Crystal  Symmetry  System  Theory  Remark  Result
transition state for diffusion of N into the Si-terminated MnP-type RhSi(011) surface  -  axes b < a < c, the most weakly bound atom of an adsorbed layer of 5.1 N atoms/nm² (4 per cell), with the others left on the surface, between its most stable site on the surface and that up to 2.15 Å deep  rev-vdW-DF2  the saddle leads to a state with another adatom moved  height of the nitrogen atom over the uppermost atoms of the pristine surface -0.92 Å; nearest-neighbor N–Si distance 1.81 Å; nearest-neighbor N–Rh distance 1.98 Å; d(N–N) to the nearest other atom of the adlayer 2.90 Å; N Bader charge -1.22 e
Si2N2O  Cmc21  Ni on Si's site, charge -2, spin 1, about C1 symmetry, nucleus: N with 2 Si at 1.65 Å and 1 Ni at 1.95 Å, 1.95 Å from the atom with the most spin, mean of 2 alike  DFT-HSE06  -  smallest-magnitude principal value of the ¹⁴N hyperfine tensor 9.43 MHz; intermediate-magnitude principal value of the ¹⁴N hyperfine tensor 9.90 MHz; ¹⁴N HFC tensor principal value of greatest magnitude 14.5 MHz; core-polarization contribution to the ¹⁴N isotropic hyperfine coupling constant -1.05 MHz